Simulation summary

ordered Hf0.5Zr0.5O2 [Pc], Sc-vacancy pair (Sc_Hf–V_O), polar orthorhombic phase, Hf and Zr in alternate (001) planes, charge -1, on the O site with 2 Hf at 2.13 to 2.25 Å and 2 Zr at 2.13 to 2.26 Å, atom: Sc with 6 O at 2.06 to 2.25 Å, part of the defect | PBEsol ΔSCF on r2SCAN geometries (remark: such values missed their lab check, which had only other elements) | core-level Sc 2p binding-energy shift (relative to Sc on Hf's site at charge -1): -0.93 eV